C54 TiSi$_{2}$(001) surface in Fddd, 8.5 Å film / LDA (remark: doubtful: it includes the strain energy of another functional's geometry) / surface energy γ: 2.3 J m-2
orthorhombic TiGeSi(010) surface in Fdd2, 10.8 Å film / RPBE (remark: doubtful: it includes the strain energy of another functional's geometry) / surface energy γ: 1.5 J m-2
corundum-type In2O3 in R-3c, (0001) surface, 7.4 Å film / revPBE / surface energy γ: 0.9 J m-2
WAlBi in I4mm, (100) surface, 7.0 Å film / PET-MAD-S 1.6 (machine-learned potential) (remark: doubtful: the cells may differ in a second way, such as a distortion that only some of them made, so their differences needn't come from the stated change) / surface energy γ: 0.3 J m-2
B11 ZrAg(100) surface, 5.2 Å film / PET-OMat-S (machine-learned potential) / surface energy γ: 1.5 J m-2
trigonal CdZn$_{3}$O$_{4}$(11$\bar{2}$0) surface in P3m1, 4.9 Å film / r²SCAN (remark: doubtful: it includes the strain energy of another functional's geometry) / surface energy γ: 1.0 J m-2
FeB-type TiSi(001) surface, 7.4 Å film / PBEsol / surface energy γ: 2.7 J m-2
rhombohedral ZrHfC$_{2}$(10$\bar{1}$0) surface in R$\bar{3}$m, 5.7 Å film / PET-OMat-S (machine-learned potential) / surface energy γ: 3.4 J m-2
orthorhombic WOS(100) surface in Cmmm, 6.9 Å film / PBEsol / surface energy γ: 0.9 J m-2
Li2CuO2 in Immm, (010) surface, 5.5 Å film / PBEsol / surface energy γ: 0.7 J m-2
wurtzite InP(10$\bar{1}$0) surface in P6$_{3}$mc, 10.8 Å film / PET-OMAD-S (machine-learned potential) / surface energy γ: 0.6 J m-2 [measured: InP (F-43m): surface energy 0.86 J/m² (single crystal, (110) face, indentation bend fracture)]
In6Sn in C2/m, (110) surface, 9.7 Å film / PBEsol / surface energy γ: 0.4 J m-2
tetragonal scheelite BiVO$_{4}$(001) surface, 11.6 Å film / PBEsol / surface energy γ: 0.4 J m-2
monoclinic Ag$_{2}$Ni$_{3}$Sn$_{2}$(010) surface in Cm, 10.0 Å film / LDA (remark: doubtful: it includes the strain energy of another functional's geometry) / surface energy γ: 1.4 J m-2
rhombohedral Ta$_{2}$C(11$\bar{2}$0) surface in R$\bar{3}$m, 6.2 Å film / PBEsol / surface energy γ: 3.7 J m-2
tetragonal ThSb$_{2}$(100) surface in P4/nmm, 8.7 Å film / rev-vdW-DF2 (remark: doubtful: it includes the strain energy of another functional's geometry) / surface energy γ: 1.2 J m-2